[scalar-relativistic PBE0] two-atom system of uncharged Ne and Y in free space, lowest-lying state found, central collision (b = 0), energy in the centre-of-mass frame (remark: not checked against measurements): distance of closest approach (at 1 eV) = 2.066 Å, distance of closest approach (at 3 eV) = 1.766 Å, distance of closest approach (at 10 eV) = 1.477 Å, distance of closest approach (at 30 eV) = 1.207 Å, distance of closest approach (at 100 eV) = 0.906 Å, distance of closest approach (at 300 eV) = 0.682 Å
[scalar-relativistic ωB97M-V] two-atom system of uncharged In and Cs in free space, lowest-lying state found, central collision (b = 0), energy in the centre-of-mass frame (remark: not checked against measurements): distance of closest approach (at 1 eV) = 2.546 Å, distance of closest approach (at 3 eV) = 2.295 Å, distance of closest approach (at 10 eV) = 1.951 Å, distance of closest approach (at 30 eV) = 1.621 Å, distance of closest approach (at 100 eV) = 1.277 Å, distance of closest approach (at 300 eV) = 1.007 Å
[scalar-relativistic LDA] an isolated pair of neutral Mg and Zn atoms, lowest electronic state found, head-on collision, by centre-of-mass energy (remark: not checked against measurements): distance of closest approach (at 1000 eV) = 0.4449 Å, distance of closest approach (at 3000 eV) = 0.2942 Å
[scalar-relativistic PBE0] an isolated pair of neutral Si and Te atoms, lowest electronic state found, head-on collision, by centre-of-mass energy (remark: not checked against measurements): distance of closest approach (at 1000 eV) = 0.557 Å, distance of closest approach (at 3000 eV) = 0.375 Å
[scalar-relativistic MP2] isolated Sc⁰–Sc⁰ atom pair, lowest-lying state found, central collision (b = 0), energy in the centre-of-mass frame (remark: not checked against measurements; far from CCSD(T), as second order isn't enough): distance of closest approach (at 10 eV) = 1.471 Å
[scalar-relativistic CCSD(T)] two-atom system of uncharged As and Ag in free space, lowest-lying state found, central collision (b = 0), energy in the centre-of-mass frame (remark: not checked against measurements): distance of closest approach (at 1 eV) = 1.894 Å, distance of closest approach (at 3 eV) = 1.785 Å, distance of closest approach (at 10 eV) = 1.592 Å, distance of closest approach (at 30 eV) = 1.370 Å, distance of closest approach (at 100 eV) = 1.116 Å, distance of closest approach (at 300 eV) = 0.887 Å
[scalar-relativistic CCSD(T)] two-atom system of uncharged O and Ne in free space, lowest-lying state found, central collision (b = 0), energy in the centre-of-mass frame (remark: not checked against measurements): distance of closest approach (at 1 eV) = 1.777 Å, distance of closest approach (at 3 eV) = 1.526 Å, distance of closest approach (at 10 eV) = 1.085 Å, distance of closest approach (at 30 eV) = 0.845 Å, distance of closest approach (at 100 eV) = 0.629 Å, distance of closest approach (at 300 eV) = 0.4514 Å
[scalar-relativistic ωB97M-V] two-atom system of uncharged Rb and Os in free space, lowest-lying state found, central collision (b = 0), energy in the centre-of-mass frame (remark: not checked against measurements; lacks spin-orbit coupling, which matters here): distance of closest approach (at 1 eV) = 2.144 Å, distance of closest approach (at 3 eV) = 1.958 Å, distance of closest approach (at 10 eV) = 1.692 Å, distance of closest approach (at 30 eV) = 1.456 Å, distance of closest approach (at 100 eV) = 1.182 Å
[scalar-relativistic PBE0] two-atom system of uncharged Si and Y in free space, lowest-lying state found, central collision (b = 0), energy in the centre-of-mass frame (remark: not checked against measurements): distance of closest approach (at 1000 eV) = 0.516 Å, distance of closest approach (at 3000 eV) = 0.3403 Å
[scalar-relativistic CCSD(T)] two-atom system of uncharged Y and Rh in free space, lowest-lying state found, central collision (b = 0), energy in the centre-of-mass frame (remark: not checked against measurements): distance of closest approach (at 100 eV) = 1.118 Å, distance of closest approach (at 300 eV) = 0.906 Å, distance of closest approach (at 3000 eV) = 0.4755 Å
[scalar-relativistic LDA] two-atom system of uncharged Mn and Ni in free space, lowest-lying state found, central collision (b = 0), energy in the centre-of-mass frame (remark: not checked against measurements): distance of closest approach (at 1 eV) = 1.509 Å, distance of closest approach (at 3 eV) = 1.446 Å, distance of closest approach (at 10 eV) = 1.311 Å, distance of closest approach (at 30 eV) = 1.129 Å, distance of closest approach (at 100 eV) = 0.912 Å, distance of closest approach (at 300 eV) = 0.710 Å
[scalar-relativistic PBE0] an isolated pair of neutral Ta and Re atoms, lowest electronic state found, head-on collision, by centre-of-mass energy (remark: not checked against measurements): distance of closest approach (at 300 eV) = 0.975 Å, distance of closest approach (at 1000 eV) = 0.755 Å, distance of closest approach (at 3000 eV) = 0.576 Å